{"formula": "4H-SiC", "sg": "P6_3mc, hexagonal", "case": "Ir_i, 4H polytype, charge 0, spin 1/2, about C1 symmetry, nucleus: Si with 3 C at 1.81 to 2.03 Å and 1 Ir at 2.14 Å, 2.87 Å from the atom with the most spin", "xc": "PBEsol on HSE06 geometries", "remark": "the isotropic part lacks core polarization", "²⁹Si isotropic hf coupling (Axx + Ayy + Azz)/3 [MHz]": -73.4, "axial component b of the ²⁹Si hyperfine tensor (A∥ = a + 2b) [MHz]": -3.92}
{"formula": "beta-Si3N4", "case": "Pd_Si, charge 0, spin 1, about C1 symmetry, nucleus: Si with 4 N at 1.71 to 1.75 Å, 2.89 Å from the atom with the most spin", "xc": "hybrid DFT (HSE06)", "remark": "the ground state is unsure; the isotropic part lacks core polarization", "²⁹Si isotropic hf coupling (Axx + Ayy + Azz)/3 [MHz]": 6.51, "axial component b of the ²⁹Si hyperfine tensor (A∥ = a + 2b) [MHz]": -0.45}
{"formula": "monoclinic ZrO2", "sg": "P2_1/c, monoclinic", "case": "nearest-neighbor Si_Zr–O_i pair, charge -1, spin 1/2, about C1 symmetry, nucleus: Si with 4 O at 1.63 to 1.65 Å, part of the defect, 1.63 Å from the atom with the most spin", "xc": "PBEsol on HSE06 geometries", "remark": "this charge is never the stable one; the isotropic part lacks core polarization", "²⁹Si isotropic hf coupling (Axx + Ayy + Azz)/3 [MHz]": 4.79, "axial component b of the ²⁹Si hyperfine tensor (A∥ = a + 2b) [MHz]": -2.25}
{"formula": "zinc-blende Si0.5Ge0.5", "case": "Co_i, an ordered alloy, charge 0, spin 3/2, about Td symmetry, nucleus: Si with 4 Ge at 2.40 Å, 7.21 Å from the atom with the most spin, mean of 4 alike", "xc": "PBEsol on HSE06 geometries", "remark": "not a gapped ground state in this method; the isotropic part lacks core polarization", "²⁹Si isotropic hf coupling (Axx + Ayy + Azz)/3 [MHz]": -2.62, "axial component b of the ²⁹Si hyperfine tensor (A∥ = a + 2b) [MHz]": -0.06}